Simulation summary

According to DFT-r2SCAN, HfZrCN (R3m) has a width of the energy range where the principal components of Re ε differ in sign of 0.00 eV and an average interband dielectric loss factor ε″ over the 800–2500 nm band of 2.5.

According to DFT-r2SCAN, Rh7Sn3 (C2/m) has a width of the energy range where the principal components of Re ε differ in sign of 0.00 eV and an average interband dielectric loss factor ε″ over the 800–2500 nm band of 55.

According to DFT-r2SCAN, Sc6MgNi2 (Immm) has a width of the energy range where the principal components of Re ε differ in sign of 0.00 eV and an average interband dielectric loss factor ε″ over the 800–2500 nm band of 40.

At the DFT-r2SCAN level, Rh5CuZn4 (P4/mmm) shows a width of the energy range where the principal components of Re ε differ in sign of 0.00 eV and an average interband dielectric loss factor ε″ over the 800–2500 nm band of 25.

At the DFT-r2SCAN level, Pd7Bi3 (C2/m) shows a width of the energy range where the principal components of Re ε differ in sign of 0.00 eV and an average interband dielectric loss factor ε″ over the 800–2500 nm band of 51.

At the DFT-r2SCAN level, Sc3Ir2Ag (P4/mmm) shows a width of the energy range where the principal components of Re ε differ in sign of 0.00 eV and an average interband dielectric loss factor ε″ over the 800–2500 nm band of 41.

According to DFT-r2SCAN, Sc2Ni3Ru (R-3m) has a width of the energy range where the principal components of Re ε differ in sign of 0.00 eV and an average interband dielectric loss factor ε″ over the 800–2500 nm band of 58.

According to DFT-r2SCAN, CaMg6Al (Amm2) has a width of the energy range where the principal components of Re ε differ in sign of 0.00 eV and an average interband dielectric loss factor ε″ over the 800–2500 nm band of 54.

According to DFT-r2SCAN, Sc2HfZr (Pmm2) has a width of the energy range where the principal components of Re ε differ in sign of 0.00 eV and an average interband dielectric loss factor ε″ over the 800–2500 nm band of 46.

At the DFT-r2SCAN level, Y5AuGa2 (I4/mcm) shows a width of the energy range where the principal components of Re ε differ in sign of 0.00 eV and an average interband dielectric loss factor ε″ over the 800–2500 nm band of 39.

At the DFT-r2SCAN level, PtGa2Al8 (C2/m) shows a width of the energy range where the principal components of Re ε differ in sign of 0.00 eV and an average interband dielectric loss factor ε″ over the 800–2500 nm band of 72.

At the DFT-r2SCAN level, In8Sn (I4/mmm) shows a width of the energy range where the principal components of Re ε differ in sign of 0.00 eV and an average interband dielectric loss factor ε″ over the 800–2500 nm band of 49.

According to DFT-r2SCAN, Nb4AuC2Sb (P-6m2) has a width of the energy range where the principal components of Re ε differ in sign of 0.00 eV and an average interband dielectric loss factor ε″ over the 800–2500 nm band of 54.

According to DFT-r2SCAN, Ca2Pt3Al4Si (P-4m2) has a width of the energy range where the principal components of Re ε differ in sign of 0.00 eV and an average interband dielectric loss factor ε″ over the 800–2500 nm band of 37.

According to DFT-r2SCAN, PdPt3Ge2 (Pmc21) has a width of the energy range where the principal components of Re ε differ in sign of 0.08 eV and an average interband dielectric loss factor ε″ over the 800–2500 nm band of 29.

According to DFT-r2SCAN, In3Ga8Sn (P3m1) has a width of the energy range where the principal components of Re ε differ in sign of 0.00 eV and an average interband dielectric loss factor ε″ over the 800–2500 nm band of 112.

According to DFT-r2SCAN, Fe5Ir (Cmmm) has a width of the energy range where the principal components of Re ε differ in sign of 0.00 eV and an average interband dielectric loss factor ε″ over the 800–2500 nm band of 46.

At the r²SCAN+rVV10 level, PtAu2In2Bi2 (C2/m) shows a width of the energy range where the principal components of Re ε differ in sign of 0.00 eV and an average interband dielectric loss factor ε″ over the 800–2500 nm band of 51.

According to DFT-r2SCAN, Mg4NiAg3 (P4/mmm) has a width of the energy range where the principal components of Re ε differ in sign of 0.00 eV and an average interband dielectric loss factor ε″ over the 800–2500 nm band of 20.

At the DFT-r2SCAN level, CrNiB (C2/m) shows a width of the energy range where the principal components of Re ε differ in sign of 0.00 eV and an average interband dielectric loss factor ε″ over the 800–2500 nm band of 46.

At the DFT-r2SCAN level, La2NiAuC (P4/mmm) shows a width of the energy range where the principal components of Re ε differ in sign of 0.00 eV and an average interband dielectric loss factor ε″ over the 800–2500 nm band of 25.

At the DFT-r2SCAN level, MgZrPt2Zn2 (P-3m1) shows a width of the energy range where the principal components of Re ε differ in sign of 0.00 eV and an average interband dielectric loss factor ε″ over the 800–2500 nm band of 33.

At the DFT-r2SCAN level, MgHf2Cu2 (P4/mbm) shows a width of the energy range where the principal components of Re ε differ in sign of 0.00 eV and an average interband dielectric loss factor ε″ over the 800–2500 nm band of 41.

According to DFT-r2SCAN, TaVWMo3 (P2_1/m) has a width of the energy range where the principal components of Re ε differ in sign of 0.00 eV and an average interband dielectric loss factor ε″ over the 800–2500 nm band of 39.

At the DFT-r2SCAN level, AgPdF5 (Immm) shows a width of the energy range where the principal components of Re ε differ in sign of 1.22 eV and an average interband dielectric loss factor ε″ over the 800–2500 nm band of 3.6.

According to DFT-r2SCAN, Hf2Zr3N4 (P-3m1) has a width of the energy range where the principal components of Re ε differ in sign of 0.00 eV and an average interband dielectric loss factor ε″ over the 800–2500 nm band of 46.

According to DFT-r2SCAN, ordered CaMg0.5Zn0.5 (P4/mmm) has a width of the energy range where the principal components of Re ε differ in sign of 0.00 eV and an average interband dielectric loss factor ε″ over the 800–2500 nm band of 7.4.

According to DFT-r2SCAN, ScMg2Hf (P4mm) has a width of the energy range where the principal components of Re ε differ in sign of 0.01 eV and an average interband dielectric loss factor ε″ over the 800–2500 nm band of 42.

According to DFT-r2SCAN, CuZn2 (Cmcm) has a width of the energy range where the principal components of Re ε differ in sign of 0.00 eV and an average interband dielectric loss factor ε″ over the 800–2500 nm band of 12.

According to DFT-r2SCAN, WNi12Sn3 (P4/mmm) has a width of the energy range where the principal components of Re ε differ in sign of 0.00 eV and an average interband dielectric loss factor ε″ over the 800–2500 nm band of 57.

At the DFT-r2SCAN level, Pt12CuIn3 (P4/mmm) shows a width of the energy range where the principal components of Re ε differ in sign of 0.00 eV and an average interband dielectric loss factor ε″ over the 800–2500 nm band of 45.

According to DFT-r2SCAN, CaMgPt2Al (I-4m2) has a width of the energy range where the principal components of Re ε differ in sign of 0.00 eV and an average interband dielectric loss factor ε″ over the 800–2500 nm band of 28.